{"formula": "Mo2Ta2S7Te", "sg": "P3m1", "xc": "HSE06+D3(BJ)", "N(E) within ~0.4 eV of EF [states/eV per atom]": 0.287}